DFT results

3C-SiC in F-43m, N substituting for C, 1 in 27 / hybrid DFT (HSE06) (remark: doubtful) / net μ<sub>spin</sub> per cell: 0.000 Bohr magnetons / largest on-site spin moment: 0.000 Bohr magnetons
chalcopyrite MgSiN2 in I-42d, neutral Si vacancy, 32-atom cell / DFT-PBEsol / net μ<sub>spin</sub> per cell: 4 Bohr magnetons
AlBN<sub>2</sub> in P-4m2, neutral B-site vacancy (V<sub>B</sub>), 64-atom cell / TPSS / net μ<sub>spin</sub> per cell: 3 Bohr magnetons / largest on-site spin moment: 0.386 Bohr magnetons
GeBiSbTe4, As substituting for Te (next to 3 Bi and 3 Sb) in a sheet, 25% As / DFT-PBE (remark: doubtful) / net μ<sub>spin</sub> per cell: 0.219 Bohr magnetons / largest on-site spin moment: 0.027 Bohr magnetons
MgO<sub>4</sub>Se in Cmcm, Nb-for-Se substitution (Nb<sub>Se</sub>), 1 in 6 / DFT (r2SCAN) / net μ<sub>spin</sub> per cell: 1 Bohr magnetons / largest on-site spin moment: 0.300 Bohr magnetons
Cl<sub>4</sub>MgZn, Cu-for-Zn substitution (Cu<sub>Zn</sub>) in a sheet, 16.7% Cu / AM05 / net μ<sub>spin</sub> per cell: 1 Bohr magnetons / largest on-site spin moment: 0.464 Bohr magnetons
Mo<sub>2</sub>S<sub>3</sub>Te in P3m1, neutral S-site vacancy (V<sub>S</sub>) (site 2 of 3), 24-atom cell / PBE+D3(BJ) (remark: doubtful) / net μ<sub>spin</sub> per cell: 0.121 Bohr magnetons / largest on-site spin moment: 0.038 Bohr magnetons
chalcopyrite AgGaS<sub>2</sub>, neutral Ag-on-Ga antisite defect (Ag<sub>Ga</sub>), 32-atom cell / RPBE (remark: doubtful: the moment doesn't fit the electron count, so bands are partly filled on this k-mesh) / net μ<sub>spin</sub> per cell: 0.542 Bohr magnetons / largest on-site spin moment: 0.056 Bohr magnetons
Suzuki phase Cl<sub>8</sub>MnNa<sub>6</sub>, Mg-for-Na substitution (Mg<sub>Na</sub>), 16.7% Mg / DFT-PBE (remark: doubtful: the moment doesn't fit the electron count, so bands are partly filled on this k-mesh) / net μ<sub>spin</sub> per cell: 4.35 Bohr magnetons / largest on-site spin moment: 3.984 Bohr magnetons
GeN<sub>2</sub>OSi in Cm, Al-for-Si substitution (Al<sub>Si</sub>), 25% Al / DFT-PBEsol / net μ<sub>spin</sub> per cell: 0.915 Bohr magnetons / largest on-site spin moment: 0.094 Bohr magnetons
NbO<sub>8</sub>Rb<sub>3</sub> in I-42m, P-for-O substitution (P<sub>O</sub>) (site 1 of 2), 1 in 16 / DFT (r2SCAN) / net μ<sub>spin</sub> per cell: 1 Bohr magnetons / largest on-site spin moment: 0.320 Bohr magnetons
LiNaNb<sub>2</sub>O<sub>6</sub> in R3, Zn-for-Li substitution (Zn<sub>Li</sub>), 1 in 4 / LDA+U (remark: doubtful) / net μ<sub>spin</sub> per cell: 0.022 Bohr magnetons / largest on-site spin moment: 0.004 Bohr magnetons
Zn3S2Se in P3m1, In substituting for Zn (site 6 of 6), 1 in 18 / rSCAN (remark: doubtful: the moment doesn't fit the electron count, so bands are partly filled on this k-mesh) / net μ<sub>spin</sub> per cell: 0.875 Bohr magnetons / largest on-site spin moment: 0.215 Bohr magnetons
Cs<sub>2</sub>H<sub>6</sub>Pt in Fm-3m, Cr-for-Pt substitution (Cr<sub>Pt</sub>), 1 in 4 / DFT-PBE / net μ<sub>spin</sub> per cell: 2.03 Bohr magnetons / largest on-site spin moment: 2.101 Bohr magnetons
AlN<sub>4</sub>PSc<sub>2</sub>Y<sub>2</sub> in Imm2, neutral Y-site vacancy (V<sub>Y</sub>) (site 2 of 2), 30-atom cell / LAK (remark: doubtful) / net μ<sub>spin</sub> per cell: 0.956 Bohr magnetons / largest on-site spin moment: 0.230 Bohr magnetons
LaO<sub>8</sub>Ta<sub>2</sub>Y in P2, neutral interstitial La (La<sub>i</sub>), 24-atom cell / DFT-PBE (remark: doubtful: the moment doesn't fit the electron count, so bands are partly filled on this k-mesh) / net μ<sub>spin</sub> per cell: 0.583 Bohr magnetons / largest on-site spin moment: 0.105 Bohr magnetons
AlGaO<sub>4</sub>Zn in Imma, neutral Al-site vacancy (V<sub>Al</sub>), 28-atom cell / DFT (r2SCAN) / net μ<sub>spin</sub> per cell: 3 Bohr magnetons / largest on-site spin moment: 0.412 Bohr magnetons
ilmenite-type LiAsO3 in R-3, Sn substituting for As, 25% Sn / PBE+D3 / net μ<sub>spin</sub> per cell: 1.001 Bohr magnetons / largest on-site spin moment: 0.111 Bohr magnetons
beta-N<sub>4</sub>Si<sub>3</sub>, neutral Si-site vacancy (V<sub>Si</sub>), 42-atom cell / DFT (r2SCAN) / net μ<sub>spin</sub> per cell: 4 Bohr magnetons / largest on-site spin moment: 0.680 Bohr magnetons
Co<sub>4</sub>NbTa in F-43m, neutral Ta-on-Co antisite defect (Ta<sub>Co</sub>), 24-atom cell / DFT-PBE (remark: doubtful) / net μ<sub>spin</sub> per cell: 0.016 Bohr magnetons
GaIn$_{2}$AlO$_{6}$ in P-6m2, neutral In monovacancy ($\mathrm{V_{In}}$), 40 atoms/cell / optB88-vdW / net μ<sub>spin</sub> per cell: 2.997 Bohr magnetons / largest on-site spin moment: 0.308 Bohr magnetons
NbO<sub>4</sub>Y in P2<sub>1</sub>, Hf-for-Y substitution (Hf<sub>Y</sub>), 1 in 4 / DFT-PBE (remark: doubtful: the moment doesn't fit the electron count, so bands are partly filled on this k-mesh) / net μ<sub>spin</sub> per cell: 0.778 Bohr magnetons / largest on-site spin moment: 0.262 Bohr magnetons
ilmenite-type MgSnO3 in R-3, Na substituting for Mg, 1 in 8 / DFT (LDA) / net μ<sub>spin</sub> per cell: 0.999 Bohr magnetons / largest on-site spin moment: 0.101 Bohr magnetons
Mg3ZnO4 in Pm-3m, neutral Mg vacancy, 32-atom cell / DFT-PBEsol (remark: doubtful: the moment doesn't fit the electron count, so bands are partly filled on this k-mesh) / net μ<sub>spin</sub> per cell: 0.714 Bohr magnetons / largest on-site spin moment: 0.044 Bohr magnetons